Computed values

Within PBEsol, La2ZnIrO6 in P21/c (at 2.5 GPa) is found to have a total magnetic moment per atom of 0.09 μB per atom.
Y2PdMn3Sn4 in P-4m2 was studied in HSE06, where its total magnetic moment per atom equals 1.34 μB per atom.
Within PBEsol, AlB2-type chromium diboride (+1.5% biaxial strain in the (0001) plane) is found to have a total magnetic moment per atom of 0.11 μB per atom.
Within r2SCAN, RuNi3Cu4 in Cmm2 (+3.38% shear strain between [010] and [100]) is found to have a total magnetic moment per atom of 0.35 μB per atom.